Computed values

splitting of surface-bound AlH(CH3)2 into adsorbed Al(CH3)2 and one hydrogen adatom on the aluminum-terminated (100) face of RuAl precovered with 16.7 oxygen atoms per square nanometer, 1.07 nm² cell; optB88-vdW//rev-vdW-DF2 (remark: the same calculation in rev-vdW-DF2 missed its lab check on clean surfaces' barriers; the layer has a lower arrangement that the search missed; the surface itself rearranges; the layer rearranges into a lower form than its reference; only an estimate, as no saddle converged; it binds differently on the clean surface); ΔETS relative to the clean surface (gas-phase reference for both) -1.18 eV
adsorbed SiH3Cl on the silicon-terminated (111) surface of CoSi2 already bearing 6.3 CH2CHCH2 per square nanometer, 1.12 nm² cell; rev-vdW-DF2 (remark: this method missed its lab check on clean surfaces; the surface itself rearranges; the search may have missed a lower arrangement of the layer); adsorption energy E_ads (negative = bound) -0.34 eV; adsorption energy difference from the bare surface (positive if weaker) -0.05 eV
amorphous InGaZnO_x (In/Ga/Zn molar ratio 5/1/6), O atom (bonded to 3 In and 1 Zn; 3.99 Å from the defect) at interstitial H (charge -1; as H on metal; nearest metals In at 1.9 Å, In at 2.1 Å, Zn at 2.7 Å, Zn at 2.9 Å and In at 3.1 Å); HSE06 on r2SCAN geometries (remark: such values missed their lab check; a learned potential made the glass; usually not the lowest form at this charge); ¹⁷O NMR quadrupolar coupling parameter C_Q -3.31 MHz
α-Al2O3 in No. 167, fluorine-gallium pair (F_O–Ga_Al), charge 0, spin 1/2, about C1 symmetry, nucleus: F with 3 Al at 1.80 to 2.10 Å, part of the defect, 2.29 Å from the atom with the most spin; hybrid DFT (HSE06) (remark: this charge is never the stable one; in a test radical the isotropic part was over 25% off the all-electron value); ¹⁹F hyperfine A-tensor eigenvalue with the smallest absolute value 1231 MHz; intermediate-magnitude principal value of the ¹⁹F hyperfine tensor 1233 MHz; largest-magnitude principal value of the ¹⁹F hyperfine tensor 1546 MHz; core-polarization contribution to the isotropic ¹⁹F hyperfine constant -47.1 MHz
aqueous cleavage of the Ge-Ge bond of GeH3-GeH3 (a cluster model of germanium) by F⁻ with NH4⁺, 3 further explicit waters, etchant at 1 mol/L, its parts already together, direct path with no adduct; LC-ωPBE-D3(BJ)/SMD//B3LYP-D4 (remark: this method missed its lab check; no saddle was found, so a constrained structure stands in for it); free energy ΔG at 25 °C of the first activated complex, in which Ge-F forms as Ge-Ge breaks, taking the separated reactants as zero 156.9 kJ mol⁻¹; ΔG(separated reactants → transition state 2) for forming the Ge–O bond at 25 °C 156.6 kJ mol⁻¹
GeO2 glass, one N2 molecule, at one cell's lowest site, centred 3.41 Å from the nearest atom of the undisturbed glass, closest contact N to O 3.13 Å; r2SCAN on r2SCAN+rVV10 geometries (remark: not checked against measurements; a learned potential made the glass); insertion energy (from the gas phase, negative when bound) -0.10 eV
monoclinic HfO2 in P21/c, Pd on Hf's site, charge -3, spin 1/2, about C1 symmetry, nucleus: O with 2 Hf at 1.94 to 2.05 Å and 1 Pd at 2.09 Å, 2.09 Å from the atom with the most spin; hybrid DFT (HSE06); isotropic ¹⁷O HFCC -46.0 MHz; A_dip(¹⁷O) (A∥ = A_iso + 2A_dip) -6.65 MHz; ¹⁷O CQ -1.49 MHz; quadrupole asymmetry parameter 0.49; atomic spin population (Voronoi partitioning) 0.042 electrons; Ns↑ − Ns↓ in the atom's PAW sphere 0.005 electrons
NH2 adsorbed on GaN(0001), with H on three in four of the top Ga atoms, coverage 0.95 per nm², intact; r2SCAN+rVV10 (remark: the slab has an unscreened polarization field; at best metastable, as a reacted form is lower in r2SCAN+rVV10); E_def(surface) 0.28 eV; adsorbate contribution to the deformation energy 0.06 eV; E_int between the deformed adsorbate and surface -2.12 eV; Ec^nl contribution to E_ads -0.15 eV; zero-point energy change upon adsorption (ΔZPE) 0.13 eV; maximum harmonic frequency of the adsorbate 3555 cm^-1
N2O on clean Ni(111), coverage 1.20 per nm², intact; rev-vdW-DF2 (remark: at best metastable, as a reacted form is lower in r2SCAN+rVV10); shortest bond from adsorbate N to surface Ni 1.83 Å
transition state for conversion of WBr3F2 and HF into WBr2F3 and HBr by homogeneous vapor-phase protonolysis, doublet path; ωB97X-D3(BJ); d(W–Br) of the breaking bond 2.70 Å; MBO of the breaking W–Br bond 0.49; d(H–F) of the breaking bond 1.35 Å; MBO of the breaking H–F bond 0.25; r_W–F (forming bond) 2.04 Å; MBO(W···F) for the bond being formed 0.58
beta-Si3N4, silver dopant on a silicon site (Ag_Si), charge 0, spin 3/2, about Cs symmetry, nucleus: N with 2 Si at 1.73 Å and 1 Ag at 1.97 Å, with the most spin; r2SCAN on HSE06 geometries (remark: in a test radical the isotropic part was over 25% off the all-electron value); isotropic hyperfine parameter A_iso of ¹⁴N 20.8 MHz; dipolar hyperfine coupling T of ¹⁴N (A∥ = A_iso + 2T) -6.25 MHz
reaction ZrCp2Cl* → ZrCpCl* + (Cp)* on Al-terminated D023-ZrAl3(110); optB88-vdW//rev-vdW-DF2 (remark: this method puts whole depositions too far uphill); reaction energy relative to isolated adsorbed species, without coadsorbate interactions -0.16 eV